Simulation summary

| Crystal | Space group | Case | Theory | Remark | Result |
|---|---|---|---|---|---|
| low-density non-crystalline InGaZnO4 (mass density 4.75 g/cm³) | - | O atom (bonded to 1 In and 2 Ga at 1.83 to 2.27 Å), pristine, quenched model 3 | HSE06 on r2SCAN geometries | such values missed their lab check; a learned potential made the glass | NQCC C_Q for ¹⁷O 5.22 MHz |
| the Σ31 (51-60)[0001] symmetric tilt grain boundary in hcp Ru | - | - | PBEsol + Landauer transport | the same calculation in r2SCAN missed its lab check; a lower structure may exist | areal resistance 0.686 fΩ m²; mean reflection coefficient for electrons 49.6 %; Landauer conductance per unit area 0.7222 ×10¹⁵ S/m² |
| reaction 3 MoH2Cp2(g) + SiCl4(g) + 8 H2(g) → Mo3Si(s) + 3 CpH(g) + 15/2 C2H4(g) + 4 HCl(g) | - | - | r2SCAN+rVV10//rev-vdW-DF2 | this method missed its lab check, putting depositions too far uphill | reaction energy from total electronic energies 2.16 eV; ΔG at 200 °C with each gas at 1 bar -0.12 eV; ΔG at 300 °C with each gas at 1 bar -0.81 eV; ΔG at 400 °C with each gas at 1 bar -1.47 eV |
| interfacial Ge dangling bond (Si₂Ge back-bonds) at SiO2 on unstrained Si0.25Ge0.75(001) | - | 0.9 Å into the Si0.25Ge0.75 from interface 1, total charge +1, reaction: Ge-H + H in a bond of the channel → bare Ge + H2 | DFT-HSE06 | one path at one site in one model; this method missed its lab check | activation energy of the forward reaction 1.11 eV; backward barrier 0.44 eV; reaction energy 0.67 eV |
| cubic Ta | Im-3m | unsupported Ø 0.46 nm nanowire with [100] axial orientation, made, 3 atoms/cell | DFT-r2SCAN | magnetic here, unlike the bulk, perhaps spuriously; functionals differ widely on its moments; another spin state competes | largest local magnetic moment on any atom 0.14 Bohr magnetons; lowest site magnetic moment (largest moment taken as positive) -0.05 Bohr magnetons; Σμ_i over all atoms in the 3-atom cell 0.23 Bohr magnetons |
| reaction Mo(PhEt)2* → Mo(PhEt)* + PhEt* on Mo(110) precovered with 4.6 H per nm² | - | 1.75 nm² cell, PhEt: ethylbenzene | r2SCAN+rVV10//rev-vdW-DF2 | the same calculation in rev-vdW-DF2 missed its lab check on clean surfaces' barriers; the path may rise further; any barrier to entering the layer is left out; only an estimate, as no saddle converged | E_a,app (from the gas-phase reactant) -1.18 eV |
| bare α-quartz SiO2(0001), closed by siloxane bridges | - | band of the skeletal bend at N bonded to two C and Hf (mixed with the skeletal bend at Hf bonded to three N and O; 3 modes per cell) at the reacting site after the step Hf(NEtMe)4 → Hf(NEtMe)3* + NEtMe*, cell area 1.4 nm² | r2SCAN+rVV10 | not checked against measurements; the product may have lower forms | absolute IR intensity A per cell (E-field perpendicular to the surface) 12 km/mol |
| gas-phase reaction ZnH(iPr) → ZnH2 + propene | - | - | transition-state theory on CCSD(T)//PBE0-D3(BJ) | not checked against measurements | common logarithm of the unimolecular rate coefficient in the high-pressure limit (s⁻¹), 200 °C -7.1; common logarithm of the unimolecular rate coefficient in the high-pressure limit (s⁻¹), 300 °C -3.5; common logarithm of the unimolecular rate coefficient in the high-pressure limit (s⁻¹), 400 °C -1.0 |
| the aqueous cleavage of the Si-C bond of SiF3-CH3 (a cluster model of a low-k organosilicate) by OH⁻ | - | 4 further explicit waters, etchant at 1 mol/L, an alternative to the lowest path found, associative path | r2SCAN-D4/SMD//B3LYP-D4 | this method missed its lab check | Gibbs free energy barrier at 25 °C (largest rise from the reactants or any preceding minimum) 124.5 kJ/mol |
| c-Si | - | substitutional niobium dopant, charge -1, spin 1, about Td symmetry, nucleus: Si with 4 Si at 2.34 to 2.36 Å, 3.89 Å from the atom with the most spin, mean of 12 alike | DFT-HSE06 | the isotropic part lacks core polarization | isotropic part of the ²⁹Si hyperfine tensor -21.7 MHz; ²⁹Si dipolar hyperfine coupling T (A∥ = a_iso + 2T) -0.71 MHz |
| zinc-blende InP | - | interstitial hydrogen atom neighboring an indium-site vacancy, ground-state configuration in each charge state | DD-r2SCAN | - | lowest principal value of the elastic dipole tensor for q = -1, E_F = E_VBM (positive = expansive) -5.6 eV; middle eigenvalue of the elastic dipole tensor, charge state -1, E_F at the valence band maximum (positive for lattice expansion) -3.6 eV; maximum eigenvalue of the elastic dipole tensor P_ij for q = -1 and E_F = E_VBM (positive = expansive) -2.0 eV |
| the gas-phase ligand exchange TiCpCl3 + Al(CH3)3 → Ti(CH3)CpCl2 + Al(CH3)2Cl | - | - | PBE0-D3(BJ)//ωB97X-D3(BJ) | not checked against measurements | singlet TS enthalpy at 298 K with respect to the isolated reactants (step 1 of 2) -6.3 kJ/mol |
| the Σ5 (740)/(810)[001] asymmetric tilt grain boundary in fcc Rh | - | - | DFT-PBEsol | not checked against measurements | work of separation 4.24 J/m2 |
| S substituting for Co at the coincidence interface of Si-terminated CoSi2(111) with N-terminated WC-type TaN(0001) | - | substituting for Co 1.5 Å from the interface plane, one solute atom per 0.86 nm², matched at 7:12 surface cells, rotated by 10.9°, TaN strained by -2.2% and -2.2% | DFT-r2SCAN | not checked against measurements; an idealized interface, with no sites tried inside the TaN; a lower structure may exist; the clean interface may be only metastable | segregation energy relative to a substitutional site in bulk CoSi2 (negative = favorable segregation) -0.53 eV |
| H interstitial near the SiO2/4H-SiC(1-100) interface | - | 0.9 Å into the amorphous SiO2 from interface 1, bonded to 1 O at charge +1, bonded to 1 O at charge -1, Fermi level at the VBM of 4H-SiC, against H2 molecules | DFT-r2SCAN | one site in one model; the H stays a proton, with its electrons on the stack's own atoms; not checked against measurements | formation energy for a defect charge of 0 0.26 eV; formation energy for a defect charge of -1 1.53 eV |
| reaction HCl* → Cl* + H* on Si-terminated C54-TiSi2(111) precovered with 10.3 Cl per nm² | - | surface cell area 1.36 nm² | RPBE//rev-vdW-DF2 | the surface itself rearranges; the layer rearranges into a lower form than its reference; an adsorbed state may be short-lived; the layer has a lower arrangement that the search missed; counts from the reactant's rearranged layer; may include a further rebuilding of the surface; the saddle is mainly another motion than the bond's breaking | forward barrier E_a,fwd, referenced to the adsorbed reactant 1.15 eV; activation barrier for the back reaction starting from separately adsorbed products 1.25 eV |